Simulation summary

Formula  Symmetry  Method  Remark  Result
MnGaAlS4  P3m1  r²SCAN+rVV10  with a gain too small to trust  turn angle per unit length of the magnetic spiral 653 ° per nm; spin-spiral period 6 Å; angle away from parallel or antiparallel alignment for the spiral's nearest rotating spins 60 degrees
Cu2Mg3MnV4O16  C2/m, No. 12  r²SCAN+U  with a gain too small to trust  turn angle per unit length of the magnetic spiral 165 ° per nm; spin-spiral period 22 Å; angle away from parallel or antiparallel alignment for the spiral's nearest rotating spins 49 degrees
KSrLaTi2ReO9  P3c1, No. 158  r²SCAN+U  -  turn angle per unit length of the magnetic spiral 430 ° per nm; spin-spiral period 8 Å; angle away from parallel or antiparallel alignment for the spiral's nearest rotating spins 60 degrees
MnIr2  P-3m1, No. 164  r2SCAN meta-GGA  -  turn angle per unit length of the magnetic spiral 880 ° per nm; spin-spiral period 4 Å; angle away from parallel or antiparallel alignment for the spiral's nearest rotating spins 60 degrees
Sr2RhO5  Pna21  r2SCAN meta-GGA  -  turn angle per unit length of the magnetic spiral 272 ° per nm; spin-spiral period 13 Å; angle away from parallel or antiparallel alignment for the spiral's nearest rotating spins 85 degrees
Fe6TeO12  R-3, No. 148  r2SCAN meta-GGA  -  turn angle per unit length of the magnetic spiral 304 ° per nm; spin-spiral period 12 Å; angle away from parallel or antiparallel alignment for the spiral's nearest rotating spins 81 degrees
Li4MnTiTa3S9  R3m, No. 160  r²SCAN+rVV10  -  turn angle per unit length of the magnetic spiral 355 ° per nm; spin-spiral period 10 Å; angle away from parallel or antiparallel alignment for the spiral's nearest rotating spins 60 degrees
distorted inverse spinel LiCuVO4  -  r²SCAN+U  with a gain too small to trust  turn angle per unit length of the magnetic spiral 250 ° per nm; spin-spiral period 14 Å; angle away from parallel or antiparallel alignment for the spiral's nearest rotating spins 72 degrees
Mg2VO3  P21/m  r²SCAN+U  -  turn angle per unit length of the magnetic spiral 507 ° per nm; spin-spiral period 7 Å; angle away from parallel or antiparallel alignment for the spiral's nearest rotating spins 75 degrees
Li2Zn6FeGaO8(CO3)2  Pc, No. 7  r²SCAN+U  -  turn angle per unit length of the magnetic spiral 342 ° per nm; spin-spiral period 11 Å
Pt2TcO6  P-31m, No. 162  r2SCAN meta-GGA  with a gain too small to trust  turn angle per unit length of the magnetic spiral 487 ° per nm; spin-spiral period 7 Å; angle away from parallel or antiparallel alignment for the spiral's nearest rotating spins 59 degrees